Simulation summary

According to HSE06, the barium–nitrogen complex (Ba_Hf–N_O) in monoclinic hafnium oxide (space group P2_1/c) (charge +2, spin 1/2, on the O site with 3 Hf at a mean 2.08 Å, about C1 symmetry, nucleus: O with 3 Hf at 2.06 to 2.10 Å, 2.53 Å from the atom with the most spin) has a ¹⁷O isotropic hyperfine coupling constant of -6.15 MHz, a ¹⁷O anisotropic HFCC A_aniso (A∥ = A_iso + 2A_aniso) of -4.37 MHz, an e²qQ/h for ¹⁷O of -1.15 MHz, a quadrupolar asymmetry parameter ηQ of 0.58, a site spin magnetisation (Voronoi-cell integration) of 0.024 electrons and a PAW-sphere s spin population of the atom of 0.001 electrons.

At the RPBE level, diffusion of the Si self-interstitial along the coincidence interface of Si-terminated CoSi2(111) with Ru(0001) (near-coincidence match 7:13, rotated through 5.2°, Ru layer strained in plane by 2% and 2%) (remark: the same calculation in r2SCAN missed its lab check; an idealized interface; metastable, as the host can rebuild around the defect; the defect's lowest form includes an antisite, and might come apart) shows a migration barrier in the easiest direction minus the bulk's, plus the segregation energy of -2.06 eV.

At the rev-vdW-DF2 level, the band of the antisymmetric C-H stretch of CH3 bonded to C (2 modes per cell) at the reacting site after the step O-MoCl4* + AlEt3 → O-MoEtCl3* + AlEt2Cl (earlier: MoCl5 binds at O-H and loses Cl as HCl) on Q³ α-cristobalite SiO2(101) surface (4.9 SiOH nm⁻²) (slab model with a cell area of 1.6 nm²) (remark: the product may have lower forms) shows an avg. bond length (stretching bonds) of 1.102 Å.

At the DD-PBE0 on HSE06 geometries level, a silicon-on-carbon antisite in zinc-blende silicon carbide (3C polytype, charge +1, spin 1/2, about Cs symmetry, nucleus: Si with 3 C at 1.85 Å and 1 Si at 2.24 Å, 2.24 Å from the atom with the most spin) (remark: the isotropic part lacks core polarization) shows an isotropic HFCC of ²⁹Si of -3.11 MHz and an A_dip(²⁹Si) (A∥ = A_iso + 2A_dip) of -22.5 MHz.

According to r²SCAN, a Zn atom (bonded to 4 O; 3.07 Å from the defect) at interstitial H (charge +1; as a hydroxyl; nearest metals Zn at 2.3 Å, Zn at 2.4 Å, Ga at 2.5 Å, Zn at 2.6 Å and Ga at 2.7 Å) in non-crystalline In–Ga–Zn oxide with [In]:[Ga]:[Zn] = 1:3:6 (remark: such values missed their lab check; a learned potential made the glass) has a ⁶⁷Zn quadrupole coupling constant (C_Q) of -15.6 MHz and a ηQ of 0.64.

At the PBEsol level, polar orthorhombic (Pca21) ZrO2 with Sc on 3.12% of the cation sites and V on 3.12% of the cation sites (stress-free, one quasi-random Zr30ScVO64 cell, uniform polarization reversal with oxygen crossing the cation planes, through Pbcm) (remark: not checked against measurements) shows an energy barrier for polarization reversal of 128.7 meV per formula unit, an energy of the switched state relative to the initial state, with the dopant sites unchanged of -0.8 meV per formula unit and a Ps = ΔP/2 along the c axis of 70.6 μC cm⁻².

At the r²SCAN level, Ce-substituted InGaZnO4 (R3m, 11.1% of the Zn sublattice, 1.4×10²¹ cm⁻³) (layered Ga/Zn ordering, periodically repeated neutral impurities, r2SCAN lattice of the pure host crystal, spin-orbit coupling not included) (remark: not checked against measurements) shows a penetration of the Fermi level into the rigid conduction band of the undoped host filled with as many electrons of 1.338 eV and a rigid-band density of states at the Fermi level of the undoped host at the same electron concentration of 2.1e+21 per eV per cm³.

According to RPBE-D3//r2SCAN+rVV10, CH4 adsorbed on bare GaSb(110) (coverage 0.63 per nm², intact) (remark: the same calculation in r2SCAN+rVV10 missed its lab check) has an Ead (negative values indicate attraction to the surface) of -0.15 eV.

According to r²SCAN, a neutral scandium monovacancy in ScAl (space group Pm-3m) (remark: not checked against measurements) has an E_form vs. elemental bulk Sc of 1.25 eV.

According to r2SCAN+rVV10, the reaction AsH3(g) + CH3* → AsH2* + CH4(g) (exchange with a surface group; the molecule's H atom bonds to the surface group's C atom, and the rest of the molecule stays on the surface) at a surface In atom on otherwise adsorbate-free InSb(110) surface (with an H-terminated Sb neighbour, 1.80 nm² supercell) has a net charge of the reacting In atom from Bader analysis of the transition state of 0.72 e, a net charge of the reacting C atom from Bader analysis of the transition state of -0.41 e, a net charge of the reacting As atom from Bader analysis of the transition state of 0.28 e and a net charge of the reacting H atom from Bader analysis of the transition state of 0.14 e.

At the HSE06+D3(BJ)//r2SCAN+rVV10 level, a single Pt adatom on bare rutile TiO2(110) (unreacted with the surface) (remark: the same calculation in r2SCAN+rVV10 missed its lab check; depends on the slab's thickness) shows an adatom adsorption energy vs. free atom, sign chosen so that positive means bound of 2.28 eV.

According to ωB97M-V//ωB97X-D3(BJ), the gas-phase ligand exchange SiH(CH3)2(N(CH3)2) + SiH4 → SiH2(CH3)(N(CH3)2) + SiH3CH3 has an Eckart tunneling coefficient of the highest-lying transition state at 100 °C of 1.1, an Eckart tunneling coefficient of the highest-lying transition state at 200 °C of 1.1, an Eckart tunneling coefficient of the highest-lying transition state at 300 °C of 1.1 and an Eckart tunneling coefficient of the highest-lying transition state at 400 °C of 1.